DFT results

| formula | symmetry | case | method | remark | result |
|---|---|---|---|---|---|
| ZrGeSi4N8 | C2/m | - | GGA-PBE | doubtful | m_h* (harmonic average over directions) 0.651 m₀ |
| GaTlSe2 | I4/mcm | - | GGA-PBE | - | m_h* (harmonic average over directions) 0.670 m₀ |
| Ge3Sn3P6N2 | P-6 | - | GGA-PBE | - | m_h* (harmonic average over directions) 0.251 m₀ |
| ordered In0.5Ga0.5S | P-3m1 | 2D sheet, 2 monolayers | r2SCAN+rVV10 | - | m_h* (harmonic average over directions) 6.386 m₀ |
| ScSbSeTe2 | R3m | - | LAK | - | m_h* (harmonic average over directions) 0.600 m₀ |
| InGaSSe | R3m | - | PBE+D3(BJ) | - | m_h* (harmonic average over directions) 0.283 m₀; Voigt–Reuss–Hill shear modulus 18.34 GPa; Hill-averaged Young's modulus 45.63 GPa; elastic stiffness c11 79.88 GPa; elastic stiffness c12 23.03 GPa |
| SrMgC2O6 | Pmc21 | - | GGA-PBEsol | - | m_h* (harmonic average over directions) 2.322 m₀ |
| ordered GeS0.2Te0.8 | Cm | - | r²SCAN | - | m_h* (harmonic average over directions) 0.056 m₀ |
| ZrNCl | R-3m | 2D sheet, 2 monolayers | LDA | - | m_h* (harmonic average over directions) 1.598 m₀ |
| SnBaF4 | P4/nmm | 2D sheet, 1-layer | PBE+D3 | - | m_h* (harmonic average over directions) 2.165 m₀ |
| B6C3Se2S | - | 2D sheet | GGA-PBEsol | - | m_h* (harmonic average over directions) 0.331 m₀; maximum phonon frequency at Γ (simulation cell) 1006 cm⁻¹ |
| ScY2LaO6 | R3 | - | GGA-PBE | - | m_h* (harmonic average over directions) 2.015 m₀; energy relative to the composition-weighted average of Y3ScO6 and La3ScO6 in their R3 forms -7.181 meV atom⁻¹ |
| In2AlSc3N6 | Cm | - | vdW-DF-cx | doubtful | m_h* (harmonic average over directions) 0.652 m₀ |
| ordered Sc0.5In0.25Al0.25N | R-3m | - | LDA | - | m_h* (harmonic average over directions) 0.633 m₀ |
| 2H-WSSe | P63mc | - | rev-vdW-DF2 | - | m_h* (harmonic average over directions) 0.775 m₀ |
| Zn5Se3Te2 | Imm2 | - | GGA-PBE | - | m_h* (harmonic average over directions) 0.404 m₀ |